Relaxed structures from a DFT study of Fe on Ga's site at the Sb core of the 90° Shockley partial in GaSb (F-43m)

They can include metastable forms and reference structures, such as a clean host or a free molecule. Learned potentials proposed many of the starting structures, and made any amorphous part.

The defect in the dipole's cell (FeGa287Sb288, charge +1, net moment 4 μB), relaxed in r2SCAN:
576
Lattice="21.2393 -21.3152 0.0118 23.7565 21.3152 -0.032 0 0 17.3492" pbc="T T T"
Sb 22.117 -18.205 0.013
Ga 24.595 -17.307 0.012
Sb 24.485 -14.651 0.008
Sb 16.972 -14.637 0.01
Ga 19.481 -13.748 0.013
Ga 26.952 -13.718 0.003
Sb 11.882 -11.095 0.021
Sb 19.442 -11.085 0.009
Sb 26.918 -11.077 0
Ga 21.952 -10.205 0.006
Sb 21.984 -7.545 0.006
Ga 24.491 -6.656 0.003
Ga 31.927 -6.715 0.019
Ga 9.307 -6.619 0.017
Ga 16.983 -6.645 0
Sb 31.966 -4.061 0.011
Sb 9.215 -3.953 0.018
Sb 24.612 -3.995 0
Ga 4.149 -3.101 0.017
Ga 19.656 -3.107 0
Ga 27.123 -3.1 -0.009
Sb 20.012 -0.459 0
Ga 1.227 0.451 0.033
Sb 22.857 3.105 -0.004
Sb 38.349 3.061 0.004
Sb 15.52 3.233 -0.001
Ga 25.381 4.011 -0.005
Ga 40.844 4.019 -0.011
Ga 17.999 4.054 0
Sb 33.098 6.604 0.022
Sb 18.069 6.687 0.005
Sb 25.502 6.669 -0.003
Ga 28.024 7.548 0.001
Ga 35.628 7.524 -0.006
Ga 20.553 7.564 -0.003
Sb 13.124 10.181 -0.017
Sb 20.577 10.211 0.002
Sb 28.066 10.213 -0.002
Ga 15.61 11.04 0.026
Ga 23.063 11.109 -0.008
Ga 30.583 11.099 0.012
Sb 23.024 13.765 -0.01
Sb 30.558 13.77 -0.005
Ga 18.058 14.572 -0.014
Ga 25.517 14.657 -0.012
Sb 25.408 17.316 -0.019
Ga 20.399 18.181 -0.018
Sb 3.77 -0.445 0.097
Ga 8.598 0.432 0.079
Ga 33.074 3.909 0.067
Sb 15.588 13.676 0.073
Ga 34.464 -3.265 0.186
Ga 14.95 0.672 0.336
Sb 34.986 -0.685 0.697
Ga 12.66 0.661 1.337
Sb 37.624 -0.66 1.918
Sb 13.23 -3.859 2.004
Sb 11.877 3.152 2.024
Sb 30.625 -11.101 2.144
Ga 13.175 -6.549 2.095
Ga 15.858 -3.045 2.142
Sb 31.104 -0.501 2.118
Sb 23.729 -0.444 2.149
Ga 26.279 0.46 2.091
Ga 42.51 0.472 2.139
Ga 7.031 4.055 2.121
Ga 14.29 4.143 2.132
Ga 9.416 7.587 2.099
Sb 21.65 17.289 2.149
Ga 24.12 18.195 2.147
Sb 18.385 -18.192 2.178
Ga 20.876 -17.292 2.182
Sb 20.749 -14.639 2.177
Sb 28.187 -14.622 2.153
Ga 15.656 -13.793 2.179
Ga 23.242 -13.755 2.173
Sb 15.65 -11.105 2.171
Sb 23.199 -11.099 2.171
Ga 33.126 -10.292 2.16
Ga 10.624 -10.162 2.193
Ga 18.174 -10.206 2.18
Ga 25.688 -10.204 2.171
Sb 33.114 -7.667 2.172
Sb 25.715 -7.552 2.169
Sb 10.636 -7.463 2.18
Sb 18.212 -7.533 2.186
Ga 20.74 -6.657 2.177
Ga 28.21 -6.676 2.159
Sb 5.456 -3.966 2.195
Sb 20.866 -3.993 2.183
Sb 28.303 -4.02 2.161
Ga 38.002 -3.276 2.167
Ga 30.797 -3.16 2.183
Ga 23.393 -3.094 2.166
Ga 7.965 -3.022 2.229
Sb 16.412 -0.428 2.242
Ga 18.904 0.447 2.201
Ga 5.08 0.458 2.249
Sb 4.593 3.102 2.17
Sb 19.152 3.103 2.171
Sb 26.638 3.107 2.15
Ga 36.934 3.86 2.166
Ga 21.648 4.001 2.168
Ga 29.208 3.967 2.158
Sb 29.298 6.642 2.161
Sb 36.884 6.57 2.155
Sb 21.766 6.657 2.166
Sb 14.352 6.755 2.169
Ga 31.842 7.505 2.204
Ga 16.849 7.556 2.175
Ga 24.264 7.562 2.166
Sb 16.855 10.189 2.19
Sb 24.306 10.222 2.165
Sb 31.87 10.202 2.178
Ga 19.332 11.084 2.171
Ga 26.812 11.116 2.164
Sb 19.293 13.731 2.171
Sb 26.789 13.78 2.16
Ga 21.767 14.636 2.161
Ga 29.298 14.683 2.167
Sb 23.773 20.854 2.158
Ga 35.588 -6.82 2.277
Sb 34.288 3.008 2.29
Sb 35.558 -4.189 2.375
Sb 7.671 -0.358 2.414
Ga 33.549 0.442 2.612
Sb 12.67 -0.378 3.87
Ga 12.077 -2.974 4.226
Sb 41.225 -0.465 4.244
Ga 29.872 0.446 4.239
Ga 38.65 0.451 4.2
Ga 10.674 4.103 4.224
Sb 22.125 -18.202 4.35
Sb 24.478 -14.654 4.343
Sb 16.968 -14.65 4.342
Ga 19.479 -13.759 4.343
Ga 26.957 -13.767 4.337
Sb 19.445 -11.098 4.341
Sb 26.904 -11.121 4.335
Ga 29.388 -10.256 4.32
Ga 14.394 -10.158 4.329
Ga 21.953 -10.215 4.339
Sb 21.989 -7.555 4.338
Sb 29.379 -7.623 4.329
Sb 14.412 -7.463 4.303
Ga 31.879 -6.852 4.336
Ga 24.491 -6.657 4.335
Sb 31.88 -4.236 4.329
Sb 24.609 -4.001 4.33
Ga 19.622 -3.084 4.347
Ga 27.114 -3.108 4.326
Sb 27.384 -0.454 4.301
Ga 1.246 0.46 4.328
Sb 15.44 3.102 4.278
Sb 22.871 3.105 4.332
Sb 38.318 3.095 4.319
Sb 8.203 3.225 4.323
Ga 17.927 3.983 4.334
Ga 25.397 4.007 4.322
Ga 40.841 4.006 4.307
Sb 18.039 6.636 4.342
Sb 10.654 6.732 4.253
Sb 25.518 6.671 4.327
Ga 20.527 7.531 4.333
Ga 35.629 7.509 4.335
Ga 13.128 7.594 4.337
Ga 28.041 7.562 4.325
Sb 13.118 10.217 4.341
Sb 20.563 10.184 4.334
Sb 28.09 10.236 4.327
Ga 23.049 11.092 4.334
Ga 30.613 11.144 4.337
Sb 23.013 13.749 4.33
Sb 30.622 13.834 4.328
Ga 18.054 14.593 4.348
Ga 25.504 14.642 4.326
Sb 25.385 17.299 4.318
Ga 20.408 18.198 4.314
Ga 24.602 -17.303 4.351
Sb 11.883 -11.106 4.354
Ga 16.958 -6.607 4.352
Ga 9.389 -6.5 4.357
Sb 39.215 -4.074 4.362
Sb 17.048 -3.934 4.362
Sb 9.412 -3.788 4.359
Ga 4.116 -3.116 4.351
Sb 3.755 -0.457 4.352
Sb 19.991 -0.438 4.421
Ga 15.155 0.43 4.392
Ga 22.54 0.454 4.357
Sb 30.436 3.062 4.355
Sb 33.092 6.594 4.405
Ga 15.62 11.027 4.367
Sb 15.603 13.655 4.408
Ga 34.289 -3.293 4.542
Ga 33.057 3.898 4.465
Ga 8.786 0.658 4.685
Sb 33.801 -0.698 5.067
Ga 11.07 0.647 5.692
Sb 31.149 -0.674 6.259
Sb 37.664 -0.507 6.432
Ga 42.49 0.457 6.418
Sb 11.822 3.137 6.373
Ga 9.427 7.573 6.442
Sb 18.358 -18.204 6.513
Ga 20.856 -17.306 6.517
Sb 20.736 -14.65 6.517
Sb 28.185 -14.613 6.521
Ga 23.233 -13.767 6.514
Ga 15.703 -13.741 6.51
Sb 15.674 -11.07 6.494
Sb 23.187 -11.11 6.512
Sb 30.628 -11.105 6.488
Ga 33.116 -10.257 6.521
Ga 10.624 -10.167 6.522
Ga 18.195 -10.195 6.507
Ga 25.677 -10.221 6.502
Sb 25.696 -7.571 6.506
Sb 33.11 -7.631 6.528
Sb 10.636 -7.471 6.522
Sb 18.23 -7.532 6.502
Ga 20.754 -6.656 6.505
Ga 28.19 -6.714 6.502
Ga 13.17 -6.553 6.492
Sb 28.253 -4.07 6.502
Sb 5.429 -4 6.51
Sb 20.88 -3.998 6.501
Sb 13.218 -3.86 6.48
Ga 30.742 -3.276 6.48
Ga 37.959 -3.173 6.509
Ga 23.406 -3.099 6.501
Ga 7.926 -3.048 6.507
Sb 23.753 -0.451 6.514
Ga 26.26 0.478 6.491
Sb 4.593 3.116 6.51
Sb 19.128 3.091 6.507
Sb 26.619 3.121 6.502
Ga 14.307 4.003 6.464
Ga 21.639 3.987 6.497
Ga 29.17 4.005 6.494
Ga 37.039 3.989 6.526
Ga 7.042 4.068 6.519
Sb 21.76 6.648 6.502
Sb 14.331 6.653 6.486
Sb 29.283 6.669 6.504
Sb 36.95 6.658 6.502
Ga 16.819 7.521 6.51
Ga 24.263 7.546 6.496
Ga 31.819 7.545 6.541
Sb 16.844 10.163 6.532
Sb 24.303 10.208 6.499
Sb 31.861 10.227 6.515
Ga 19.327 11.055 6.503
Ga 26.809 11.097 6.497
Sb 19.3 13.701 6.501
Sb 26.778 13.76 6.493
Ga 21.764 14.642 6.497
Ga 29.284 14.654 6.491
Sb 21.654 17.301 6.488
Ga 24.127 18.206 6.487
Sb 23.798 20.869 6.463
Ga 35.596 -6.807 6.581
Sb 35.564 -4.176 6.65
Ga 15.812 -3.006 6.553
Sb 7.335 -0.433 6.614
Ga 4.855 0.455 6.556
Ga 18.678 0.45 6.581
Sb 34.52 3.061 6.634
Sb 16.075 -0.346 6.737
Ga 35.237 0.487 6.946
Sb 11.068 -0.411 8.204
Ga 30.136 0.45 8.539
Sb 14.445 -7.513 8.639
Ga 11.717 -3.005 8.552
Sb 27.551 -0.457 8.593
Sb 41.384 -0.468 8.625
Ga 38.901 0.434 8.552
Sb 30.474 3.092 8.635
Ga 10.689 4.084 8.559
Sb 10.645 6.713 8.61
Sb 22.118 -18.205 8.687
Ga 24.595 -17.307 8.686
Sb 24.485 -14.651 8.682
Sb 16.972 -14.636 8.685
Ga 19.481 -13.748 8.687
Ga 26.952 -13.717 8.677
Sb 11.882 -11.095 8.695
Sb 19.443 -11.085 8.684
Sb 26.918 -11.076 8.674
Ga 14.405 -10.192 8.668
Ga 21.952 -10.205 8.68
Ga 29.411 -10.209 8.657
Sb 29.428 -7.564 8.673
Sb 21.984 -7.544 8.681
Ga 24.492 -6.655 8.676
Ga 31.924 -6.711 8.692
Ga 9.307 -6.619 8.691
Ga 16.984 -6.645 8.674
Sb 31.962 -4.057 8.694
Sb 39.204 -4.104 8.655
Sb 9.215 -3.953 8.693
Sb 17.106 -3.983 8.669
Sb 24.611 -3.994 8.676
Ga 4.149 -3.101 8.692
Ga 19.656 -3.107 8.675
Ga 27.122 -3.098 8.668
Sb 20.012 -0.459 8.675
Ga 1.227 0.451 8.707
Ga 22.525 0.457 8.658
Sb 8.267 3.11 8.658
Sb 22.857 3.105 8.671
Sb 38.349 3.061 8.679
Sb 15.521 3.232 8.674
Ga 33.075 3.91 8.743
Ga 25.381 4.011 8.669
Ga 40.845 4.019 8.664
Ga 17.999 4.054 8.675
Sb 33.099 6.604 8.698
Sb 18.069 6.687 8.68
Sb 25.503 6.669 8.672
Ga 28.025 7.548 8.676
Ga 35.628 7.525 8.668
Ga 13.131 7.552 8.651
Ga 20.554 7.564 8.671
Sb 13.123 10.182 8.658
Sb 20.577 10.211 8.677
Sb 28.066 10.213 8.673
Ga 15.609 11.041 8.699
Ga 23.063 11.108 8.667
Ga 30.583 11.099 8.686
Sb 15.583 13.677 8.741
Sb 23.024 13.765 8.665
Sb 30.558 13.77 8.67
Ga 18.055 14.571 8.661
Ga 25.517 14.657 8.663
Sb 25.408 17.316 8.656
Ga 20.4 18.181 8.658
Sb 3.77 -0.445 8.772
Ga 8.598 0.432 8.753
Ga 34.461 -3.267 8.865
Ga 14.951 0.672 9.011
Sb 34.985 -0.686 9.37
Ga 12.66 0.661 10.012
Sb 37.623 -0.662 10.592
Sb 13.23 -3.859 10.678
Sb 11.877 3.152 10.7
Sb 28.188 -14.62 10.827
Ga 23.243 -13.754 10.848
Sb 15.651 -11.104 10.846
Sb 23.199 -11.099 10.845
Sb 30.626 -11.095 10.823
Ga 33.125 -10.274 10.831
Ga 25.689 -10.203 10.846
Sb 25.713 -7.552 10.844
Ga 28.209 -6.677 10.843
Ga 13.175 -6.549 10.77
Sb 28.304 -4.02 10.836
Ga 37.997 -3.278 10.844
Ga 23.393 -3.094 10.842
Ga 15.859 -3.045 10.816
Sb 31.105 -0.495 10.792
Sb 23.73 -0.444 10.824
Ga 26.28 0.46 10.766
Ga 42.51 0.472 10.813
Sb 4.594 3.103 10.844
Sb 19.152 3.103 10.846
Sb 26.638 3.107 10.825
Ga 36.934 3.86 10.841
Ga 21.648 4.001 10.842
Ga 29.208 3.967 10.834
Ga 7.032 4.057 10.795
Ga 14.29 4.144 10.808
Sb 29.297 6.643 10.836
Sb 36.884 6.57 10.83
Sb 21.766 6.657 10.841
Sb 14.352 6.755 10.845
Ga 9.418 7.59 10.774
Ga 16.849 7.558 10.849
Ga 24.264 7.562 10.84
Sb 24.306 10.222 10.84
Ga 19.331 11.084 10.845
Ga 26.812 11.116 10.839
Sb 19.29 13.731 10.845
Sb 26.789 13.78 10.835
Ga 21.764 14.635 10.836
Ga 29.298 14.683 10.842
Sb 21.651 17.289 10.825
Ga 24.121 18.195 10.823
Sb 23.773 20.854 10.833
Sb 18.386 -18.192 10.853
Ga 20.876 -17.292 10.856
Sb 20.749 -14.639 10.852
Ga 15.656 -13.793 10.854
Ga 10.624 -10.162 10.868
Ga 18.175 -10.206 10.855
Sb 33.083 -7.643 10.87
Sb 10.637 -7.463 10.855
Sb 18.212 -7.533 10.86
Ga 35.574 -6.828 10.947
Ga 20.74 -6.657 10.852
Sb 5.456 -3.966 10.87
Sb 20.866 -3.993 10.858
Ga 30.799 -3.153 10.868
Ga 7.965 -3.021 10.904
Sb 16.412 -0.429 10.917
Ga 18.905 0.447 10.875
Ga 5.081 0.459 10.924
Ga 31.842 7.506 10.879
Sb 16.853 10.191 10.865
Sb 31.87 10.202 10.853
Sb 34.289 3.008 10.966
Sb 35.552 -4.196 11.051
Sb 7.671 -0.358 11.089
Ga 33.551 0.442 11.287
Sb 12.671 -0.378 12.545
Ga 12.077 -2.974 12.9
Sb 41.224 -0.465 12.919
Ga 29.872 0.445 12.914
Ga 38.649 0.45 12.874
Ga 10.674 4.104 12.899
Sb 10.654 6.734 12.928
Sb 22.127 -18.2 13.024
Ga 24.604 -17.301 13.025
Sb 24.48 -14.651 13.018
Sb 16.968 -14.65 13.017
Ga 19.48 -13.76 13.018
Ga 26.961 -13.764 13.011
Sb 11.883 -11.106 13.029
Sb 19.445 -11.098 13.016
Sb 26.907 -11.116 13.01
Ga 14.394 -10.158 13.004
Ga 21.954 -10.215 13.014
Ga 29.388 -10.234 12.994
Sb 21.988 -7.555 13.013
Sb 29.423 -7.595 13.003
Sb 14.412 -7.464 12.977
Fe 31.893 -6.855 13.021
Ga 24.491 -6.658 13.01
Ga 16.958 -6.607 13.027
Ga 9.39 -6.5 13.032
Sb 31.867 -4.282 12.996
Sb 39.213 -4.076 13.036
Sb 24.61 -4.001 13.005
Sb 17.048 -3.934 13.036
Sb 9.413 -3.788 13.033
Ga 4.117 -3.115 13.026
Ga 19.622 -3.085 13.022
Ga 27.116 -3.111 13.001
Sb 3.756 -0.456 13.026
Sb 27.385 -0.455 12.976
Ga 1.247 0.461 13.003
Ga 22.541 0.454 13.031
Sb 15.44 3.101 12.952
Sb 22.871 3.105 13.007
Sb 30.436 3.062 13.031
Sb 38.318 3.095 12.994
Sb 8.203 3.226 12.998
Ga 17.927 3.984 13.008
Ga 25.397 4.007 12.997
Ga 40.841 4.005 12.981
Sb 18.038 6.638 13.016
Sb 25.518 6.672 13.002
Ga 20.527 7.531 13.008
Ga 35.629 7.508 13.01
Ga 13.128 7.6 13.011
Ga 28.041 7.562 13
Sb 13.113 10.225 13.014
Sb 20.562 10.184 13.008
Sb 28.09 10.236 13.002
Ga 15.617 11.03 13.041
Ga 23.048 11.092 13.008
Ga 30.613 11.145 13.011
Sb 23.013 13.75 13.004
Sb 30.622 13.834 13.003
Ga 18.048 14.591 13.022
Ga 25.504 14.642 13.001
Sb 25.386 17.299 12.993
Ga 20.406 18.198 12.988
Sb 19.991 -0.438 13.096
Ga 15.155 0.43 13.066
Ga 33.057 3.898 13.139
Sb 33.092 6.594 13.08
Sb 15.594 13.657 13.083
Ga 34.273 -3.304 13.215
Ga 8.787 0.659 13.359
Sb 33.8 -0.705 13.74
Ga 11.071 0.648 14.366
Sb 31.149 -0.677 14.933
Sb 11.823 3.137 15.047
Ga 30.747 -3.28 15.145
Sb 37.664 -0.509 15.107
Ga 42.49 0.456 15.092
Ga 14.307 4.003 15.137
Ga 9.428 7.577 15.116
Sb 23.798 20.87 15.137
Sb 18.359 -18.204 15.187
Ga 20.856 -17.306 15.191
Sb 20.737 -14.65 15.191
Sb 28.186 -14.611 15.196
Ga 23.233 -13.767 15.19
Ga 15.702 -13.743 15.185
Sb 15.673 -11.071 15.169
Sb 23.187 -11.111 15.187
Sb 30.63 -11.099 15.158
Ga 10.624 -10.168 15.197
Ga 18.194 -10.196 15.182
Ga 25.677 -10.221 15.177
Ga 33.118 -10.242 15.197
Sb 25.693 -7.573 15.181
Sb 33.091 -7.61 15.183
Sb 10.636 -7.471 15.197
Sb 18.23 -7.533 15.177
Ga 20.753 -6.657 15.18
Ga 28.189 -6.719 15.167
Ga 13.17 -6.553 15.167
Sb 28.255 -4.074 15.175
Sb 5.43 -4 15.185
Sb 20.879 -3.998 15.175
Sb 13.218 -3.86 15.155
Ga 37.954 -3.175 15.181
Ga 23.406 -3.1 15.176
Ga 7.927 -3.048 15.182
Ga 15.812 -3.006 15.228
Sb 23.753 -0.452 15.188
Ga 4.855 0.456 15.231
Ga 26.261 0.478 15.166
Sb 4.594 3.118 15.184
Sb 19.128 3.092 15.181
Sb 26.619 3.121 15.176
Ga 21.639 3.987 15.171
Ga 29.169 4.005 15.17
Ga 37.038 3.986 15.2
Ga 7.044 4.069 15.194
Sb 21.76 6.649 15.176
Sb 14.331 6.654 15.158
Sb 29.282 6.67 15.179
Sb 36.949 6.656 15.176
Ga 16.818 7.523 15.185
Ga 24.263 7.547 15.171
Ga 31.819 7.545 15.215
Sb 16.842 10.164 15.206
Sb 24.303 10.208 15.173
Sb 31.861 10.227 15.189
Ga 19.326 11.055 15.178
Ga 26.809 11.097 15.171
Sb 19.298 13.702 15.174
Sb 26.778 13.76 15.167
Ga 21.763 14.642 15.17
Ga 29.284 14.654 15.166
Sb 21.654 17.301 15.162
Ga 24.127 18.207 15.161
Ga 35.589 -6.818 15.266
Sb 35.559 -4.183 15.322
Sb 7.335 -0.432 15.288
Ga 18.678 0.451 15.255
Sb 34.518 3.057 15.308
Sb 16.075 -0.347 15.411
Ga 35.237 0.483 15.619
Sb 11.068 -0.411 16.878
Ga 11.717 -3.004 17.227
Ga 30.136 0.447 17.215
Ga 38.901 0.434 17.227
Ga 10.689 4.085 17.232
Ga 14.405 -10.192 17.342
Ga 29.411 -10.209 17.328
Sb 29.429 -7.564 17.34
Sb 14.445 -7.513 17.314
Sb 39.203 -4.104 17.327
Sb 17.106 -3.983 17.343
Sb 27.551 -0.458 17.268
Sb 41.384 -0.468 17.299
Ga 22.525 0.457 17.331
Sb 8.267 3.11 17.333
Sb 30.473 3.091 17.309
Sb 10.645 6.713 17.283
Ga 13.132 7.551 17.322
